half-Heusler CuMgBi [F-43m] / optB88-vdW / lowest q = 0 optical phonon frequency ν$_{opt}$ (minus sign if imaginary): 134.0 cm⁻¹
AlNiTiW [F$\bar{4}$3m, cubic] / HSE06 / lowest q = 0 optical phonon frequency ν$_{opt}$ (minus sign if imaginary): 178.3 cm⁻¹
HfO$_{7}$Si$_{2}$Sn [C2, monoclinic] / SevenNet-0 (machine-learned potential) / K$_{0}$: 120 GPa
HfNiSi$_{3}$Ti [Amm2, orthorhombic] / r2SCAN / E$_{f}$: -0.49 eV/atom
AlGaNSb [P3m1, trigonal] / PBEsol (remark: without LO-TO splitting) / highest phonon wavenumber at q = 0 (without LO–TO splitting): 715 cm⁻¹
AlIn$_{3}$S$_{4}$Se$_{2}$ [Cm, monoclinic] / PBEsol / K$_{0}$: 20 GPa
Al$_{2}$Ge$_{2}$La [P$\bar{3}$m1, trigonal] / HSE06 (remark: without LO-TO splitting) / highest phonon wavenumber at q = 0 (without LO–TO splitting): 301 cm⁻¹
N$_{4}$RuW$_{3}$ [P3m1, trigonal] / MGGAC / D(E) averaged from about 0.2 eV below to about 0.2 eV above E$_{F}$: 0.582 states/eV per atom